Computed values

At the r2SCAN level, tetragonal CaNiSiN (space group P4/nmm) shows a formation enthalpy of -1.0 eV/atom.
According to r2SCAN, orthorhombic BaZn₂Ge₂O₇ (space group Cmcm) has a formation enthalpy of -2.1 eV/atom.
According to r2SCAN, orthorhombic Tl₅TaO₅ (space group Cmc2₁) has a formation enthalpy of -1.5 eV/atom.
At the r2SCAN level, orthorhombic CaLa₃Si₄ (space group Amm2) shows a formation enthalpy of -0.7 eV/atom.
According to r2SCAN, NiSbAs (space group Cc) has a formation enthalpy of -0.1 eV/atom.
At the r2SCAN level, trigonal Mg₄HfAl₃B₄ (space group P3m1) shows a formation enthalpy of -0.3 eV/atom.
According to r²SCAN+rVV10, LiBi2 (space group I4/mmm) has a formation enthalpy of -0.2 eV/atom.
At the r2SCAN level, orthorhombic RbNaSiO₃ (space group Pna2₁) shows a formation enthalpy of -2.5 eV/atom.
At the r2SCAN level, tetragonal NaGaS₂ (space group I4̄2d) shows a formation enthalpy of -1.1 eV/atom.
At the r2SCAN level, rhombohedral LuZrS₂ (space group R3̄m) shows a formation enthalpy of -1.8 eV/atom.
At the r2SCAN level, MoAs2 (space group C2/m) shows a formation enthalpy of -0.3 eV/atom.
At the r2SCAN level, cubic ZrOSe (space group P2₁3) shows a formation enthalpy of -2.6 eV/atom.
At the r2SCAN level, cubic NaZrReH₆ (space group F4̄3m) shows a formation enthalpy of -0.4 eV/atom.
According to r2SCAN, cubic Cu₂P (space group Fm3̄m) has a formation enthalpy of -0.1 eV/atom.
At the r²SCAN+rVV10 level, orthorhombic LiBaUN₃ (space group Cmcm) shows a formation enthalpy of -1.4 eV/atom.
According to r2SCAN, Tl3Sb (space group Fm-3m) has a formation enthalpy of 0.0 eV/atom.
According to r²SCAN+rVV10, RbSn2Sb2 (space group R-3m) has a formation enthalpy of -0.3 eV/atom.
At the r2SCAN level, Na2SrZnSb2 (space group P21/m) shows a formation enthalpy of -0.7 eV/atom.
According to PBE, tetragonal CaMg₂Cd₂ (space group P4/mbm) has a formation enthalpy of -0.1 eV/atom.
At the r2SCAN level, TmRh4B4 (space group P42/nmc) shows a formation enthalpy of -0.6 eV/atom.
According to HSE06, ScSbO4 (space group P2/c) has a formation enthalpy of -2.4 eV/atom.
At the r2SCAN level, Ba3SnSe3S (space group R3m) shows a formation enthalpy of -1.9 eV/atom.
According to r2SCAN, tetragonal TaHgPbSb (space group P4/nmm) has a formation enthalpy of 0.0 eV/atom.
At the r2SCAN level, tetragonal Nb₂AlB₂ (space group P4/mbm) shows a formation enthalpy of -0.6 eV/atom.
According to r2SCAN, tetragonal YThP₂ (space group P4/nmm) has a formation enthalpy of -1.8 eV/atom.
At the r²SCAN+rVV10 level, rhombohedral KTa₃S₆ (space group R32) shows a formation enthalpy of -1.4 eV/atom.
At the r2SCAN level, Al3Si5P2 (space group I-4m2) shows a formation enthalpy of -0.2 eV/atom.
According to r2SCAN, orthorhombic ScPO₄ (space group Cmcm) has a formation enthalpy of -3.1 eV/atom.
At the vdW-DF3-opt2 level, rhombohedral KBiTeS (space group R3m) shows a formation enthalpy of -0.7 eV/atom.
According to r²SCAN+rVV10, tetragonal Li₂BiInSe₄ (space group I4̄m2) has a formation enthalpy of -0.9 eV/atom.
At the r2SCAN level, rhombohedral Rb₂CaSnF₆ (space group R3̄) shows a formation enthalpy of -3.1 eV/atom.
According to PBEsol, monoclinic IrP (space group P2₁/c) has a formation enthalpy of -0.5 eV/atom.